Within PBEsol+DMFT, the (110) CoCrTi2 surface (Fm-3m) (8.4 Å thick layer) is found to have a maximum PM-phase persistent d-shell moment of 2.971 Bohr magnetons and a largest instantaneous d-shell magnetic moment of 3.356 Bohr magnetons. Within PBEsol+DMFT, a Te-for-Se substitution (Te_Se) in CoHf6Se2 (P31m) (1 out of 6) is found to have a maximum PM-phase persistent d-shell moment of 0.098 Bohr magnetons and a largest instantaneous d-shell magnetic moment of 1.439 Bohr magnetons. A neutral Pd-on-Au antisite defect (Pd_Au) in AuPd6Zn (P4/mmm) (32-atom simulation cell) was studied in PBEsol+DMFT, where its maximum PM-phase persistent d-shell moment equals 0.082 Bohr magnetons and its largest instantaneous d-shell magnetic moment equals 0.681 Bohr magnetons. Within PBEsol+DMFT, the (101) AlFe3V2 surface (P4/mmm) (10.8 Å thick layer) is found to have a maximum PM-phase persistent d-shell moment of 1.320 Bohr magnetons, a largest instantaneous d-shell magnetic moment of 2.118 Bohr magnetons and an effective mass enhancement of 2.015. A C-for-N substitution (C_N) in Mn8N (Fm-3m) (1 out of 4) was studied in PBEsol+DMFT, where its maximum PM-phase persistent d-shell moment equals 3.661 Bohr magnetons and its largest instantaneous d-shell magnetic moment equals 3.793 Bohr magnetons. A Be-for-Sn substitution (Be_Sn) in manganese distannide (MnSn2) (I4/mcm) (1 out of 16) was studied in PBEsol+DMFT, where its maximum PM-phase persistent d-shell moment equals 3.068 Bohr magnetons and its largest instantaneous d-shell magnetic moment equals 3.322 Bohr magnetons. A vanadium-for-Zr substitution in AlB2-type zirconium diboride (1 out of 8) was studied in PBEsol+DMFT, where its maximum PM-phase persistent d-shell moment equals 0.395 Bohr magnetons and its largest instantaneous d-shell magnetic moment equals 1.835 Bohr magnetons. A neutral missing Zr atom (v_Zr) (next to 12 Cr and 4 Zr) in AlCr8Zr3 (P3m1) (36-atom simulation cell) was studied in PBEsol+DMFT, where its maximum PM-phase persistent d-shell moment equals 0.422 Bohr magnetons and its largest instantaneous d-shell magnetic moment equals 2.113 Bohr magnetons. Within PBEsol+DMFT, Mn substituting for Fe (site 2 of 2) in Fe3Pt4Cu (P4/mmm) (16.7% Mn) is found to have a maximum PM-phase persistent d-shell moment of 3.588 Bohr magnetons and a largest instantaneous d-shell magnetic moment of 3.755 Bohr magnetons. Ta2Co2Al (P4/mbm) was studied in PBEsol+DMFT, where its maximum PM-phase persistent d-shell moment equals 0.142 Bohr magnetons, its largest instantaneous d-shell magnetic moment equals 1.424 Bohr magnetons and its effective mass enhancement equals 1.205. An As-for-N substitution (As_N) (next to 6 Ta) in MoN3Ta2 (P-6m2) (1 out of 12) was studied in PBEsol+DMFT, where its maximum PM-phase persistent d-shell moment equals 0.110 Bohr magnetons and its largest instantaneous d-shell magnetic moment equals 1.686 Bohr magnetons. Within PBEsol+DMFT, a Mo-for-Ta substitution (Mo_Ta) in L21 AlCo2Ta (1 out of 8) is found to have a maximum PM-phase persistent d-shell moment of 0.585 Bohr magnetons and a largest instantaneous d-shell magnetic moment of 1.767 Bohr magnetons. Within PBEsol+DMFT, Co3Zn (P4/mmm) is found to have a maximum PM-phase persistent d-shell moment of 0.871 Bohr magnetons, a largest instantaneous d-shell magnetic moment of 1.643 Bohr magnetons and an effective mass enhancement of 2.470. A neutral Sn vacancy in NiSnTe4 (P2/m) (24-atom cell) was studied in PBEsol+DMFT, where its maximum PM-phase persistent d-shell moment equals 0.070 Bohr magnetons and its largest instantaneous d-shell magnetic moment equals 1.013 Bohr magnetons. An O-for-N substitution (O_N) (next to 3 Mo and 3 Ru) in CrMo2N4Ru (P-3m1) (1 out of 16) was studied in PBEsol+DMFT, where its maximum PM-phase persistent d-shell moment equals 1.463 Bohr magnetons and its largest instantaneous d-shell magnetic moment equals 2.344 Bohr magnetons. Within PBEsol+DMFT, a neutral Ni vacancy in Fe4CoPd2Ni (P4/mmm) (32-atom cell) is found to have a maximum PM-phase persistent d-shell moment of 2.619 Bohr magnetons and a largest instantaneous d-shell magnetic moment of 2.818 Bohr magnetons. Within PBEsol+DMFT, ordered PdSe0.5S1.5 (Pc) is found to have a maximum PM-phase persistent d-shell moment of 0.000 Bohr magnetons and a largest instantaneous d-shell magnetic moment of 0.832 Bohr magnetons. AlCo6Fe5 (Immm) was studied in PBEsol+DMFT, where its maximum PM-phase persistent d-shell moment equals 2.407 Bohr magnetons and its largest instantaneous d-shell magnetic moment equals 2.670 Bohr magnetons. BiCr2O8W (Cmmm) was studied in PBEsol+DMFT, where its maximum PM-phase persistent d-shell moment equals 2.783 Bohr magnetons and its largest instantaneous d-shell magnetic moment equals 2.984 Bohr magnetons. Within PBEsol+DMFT, the (110) FeRhTaZn surface (F-43m) (6.4 Å thick layer) is found to have a maximum PM-phase persistent d-shell moment of 1.313 Bohr magnetons, a largest instantaneous d-shell magnetic moment of 2.124 Bohr magnetons and an effective mass enhancement of 1.963. Within PBEsol+DMFT, the (10-11) ilmenite-type sodium manganese trichloride surface (10.8 Å thick layer) is found to have a maximum PM-phase persistent d-shell moment of 4.881 Bohr magnetons and a largest instantaneous d-shell magnetic moment of 4.892 Bohr magnetons. A Sr-for-Ba substitution (Sr_Ba) in BaNaNb2O6 (P4/mmm) (25% Sr-doped) was studied in PBEsol+DMFT, where its maximum PM-phase persistent d-shell moment equals 0.111 Bohr magnetons and its largest instantaneous d-shell magnetic moment equals 1.423 Bohr magnetons. A neutral missing Te atom (v_Te) in MnS6Te2 (C2/m) (27-atom simulation cell) was studied in PBEsol+DMFT, where its maximum PM-phase persistent d-shell moment equals 3.214 Bohr magnetons and its largest instantaneous d-shell magnetic moment equals 3.454 Bohr magnetons. Within PBEsol+DMFT, the (001) surface of NaFeGe2O6 (C2/c) (5.3 Å film) (remark: not the ground state) is found to have a maximum PM-phase persistent d-shell moment of 4.724 Bohr magnetons and a largest instantaneous d-shell magnetic moment of 4.750 Bohr magnetons. A Ti-for-Nb substitution (Ti_Nb) in cubic perovskite BaNbO3 (12.5% Ti-doped) was studied in PBEsol+DMFT, where its maximum PM-phase persistent d-shell moment equals 0.197 Bohr magnetons and its largest instantaneous d-shell magnetic moment equals 1.490 Bohr magnetons. TiNb3Co8Al4 (Pm-3m) was studied in PBEsol+DMFT, where its maximum PM-phase persistent d-shell moment equals 0.509 Bohr magnetons, its largest instantaneous d-shell magnetic moment equals 1.706 Bohr magnetons and its effective mass enhancement equals 1.956. C7Ta4V3 (R-3m) was studied in PBEsol+DMFT, where its maximum PM-phase persistent d-shell moment equals 0.193 Bohr magnetons and its largest instantaneous d-shell magnetic moment equals 1.762 Bohr magnetons. V5Se4 (I4/m) was studied in PBEsol+DMFT, where its maximum PM-phase persistent d-shell moment equals 0.386 Bohr magnetons, its largest instantaneous d-shell magnetic moment equals 1.938 Bohr magnetons and its effective mass enhancement equals 1.419. In substituting for Cu in Bi2CuO4 (I4/mmm) (1 in 5) was studied in PBEsol+DMFT, where its maximum PM-phase persistent d-shell moment equals 0.087 Bohr magnetons and its largest instantaneous d-shell magnetic moment equals 0.637 Bohr magnetons. An Al-for-Ga substitution (Al_Ga) in FeGaMnNi (F-43m) (1 out of 8) was studied in PBEsol+DMFT, where its maximum PM-phase persistent d-shell moment equals 3.221 Bohr magnetons and its largest instantaneous d-shell magnetic moment equals 3.453 Bohr magnetons. Within PBEsol+DMFT, a neutral Mn vacancy in LaMnRuC2 (I-4m2) (25-atom cell) is found to have a maximum PM-phase persistent d-shell moment of 0.446 Bohr magnetons and a largest instantaneous d-shell magnetic moment of 1.966 Bohr magnetons. Within PBEsol+DMFT, rhodium aluminide (RhAl) (P213) is found to have a maximum PM-phase persistent d-shell moment of 0.027 Bohr magnetons and a largest instantaneous d-shell magnetic moment of 1.124 Bohr magnetons.